Computed values

* Ti6CSb2 [Fm-3m, No. 225]: r²SCAN unit-cell parameter a 8.345 angstrom, mass per unit volume 6.204 g/cm³, average nearest-neighbour interatomic distance 2.310 angstrom, closest atom–atom distance 2.127 angstrom
* Ta3Mo [C2/m, No. 12], (100) facet, 13.8 Å thick film: r2SCAN+SOC work function φ 4.78 eV
* wurtzite-stannite copper zinc germanium sulfide, Ge-site B, on 1 of 4 sublattice sites: r²SCAN substitution energy E_sub 0.29 eV
* AgAt [F-43m], (110) surface, 7.0 Å film: r²SCAN calculated Eg 1.84 eV
* TaNbN [P-3m1]: HSE06 (remark: doubtful: it includes the strain energy of another functional's geometry) E_f -0.92 eV per atom
* In2Al5P4As3 [R3m, No. 160]: r²SCAN unit-cell parameter a 4.010 angstrom, length of lattice vector c 69.22 angstrom
* CoPd5Cu6Sn4 [Fmmm, No. 69]: HSE06 magnetization M 0.12 μB per atom
* Ga2Al2NP3 [R3m, No. 160], (11-20) facet, 5.5 Å thick film: r²SCAN E_vac − E_CBM 4.58 eV
* ordered Hg0.5Zn0.5S0.5Te0.5 [P-4m2, No. 115]: PBEsol C33 70.91 GPa, C44 8.61 GPa, Poisson's ratio (Hill) 0.394
* ordered FrNa1.5Li0.5P [Pm, No. 6]: PBEsol mass per unit volume 4.029 g/cm³, average nearest-neighbour interatomic distance 2.999 angstrom, unit-cell parameter a 6.863 angstrom, cell length b 4.843 angstrom, length of lattice vector c 7.241 angstrom, conventional-cell β 90.57 °
* Nb14WFe [P4/mmm, No. 123], neutral Fe-on-Nb antisite defect (site 2 of 5), 32 atoms/cell: r²SCAN DOS near EF (about ±0.4 eV) 1.002 states/eV per atom
* barium diselenite [C2/c, No. 15], two-dimensional crystal, 2L: r2SCAN+rVV10 calculated Eg 3.72 eV